First-principles data

Q: What does r²SCAN give for B2 Fe1 Mo1 (No. 38)?
A: The magnetic moment at the Mo site is 0.15 μ_B and the magnetic moment at the Fe site is 2.28 μ_B.

Q: What does r²SCAN give for Ni7 Pt1 (No. 225)?
A: The magnetic moment at the Pt site is 0.30 μ_B.

Q: What does r²SCAN give for Fe3 P4 Pt1 (No. 6)?
A: The magnetic moment at the Pt site is -0.03 μ_B.

Task: estimate the r2SCAN+U result for O9 P3 W1 (No. 9).
Answer: magnetic moment at the W site 1.53 μ_B

Q: What does r²SCAN give for Ga1 Ge1 Mn6 (No. 187)?
A: The magnetic moment at the Ga site is -0.07 μ_B and the magnetic moment at the Ge site is -0.07 μ_B.

Task: estimate the r2SCAN+rVV10 result for Y5PtSb2 (Pnma).
Answer: magnetic moment at the Pt site 0.03 μ_B

Task: estimate the r2SCAN+U+rVV10 result for Ba2 Cl8 Mn1 Tl1 (No. 2).
Answer: magnetic moment at the Mn site 3.78 μ_B

Q: What does r2SCAN+rVV10 give for Ce1 Eu1 Li1 Se3 (No. 63)?
A: The magnetic moment at the Ce site is 1.03 μ_B and the magnetic moment at the Eu site is 6.85 μ_B.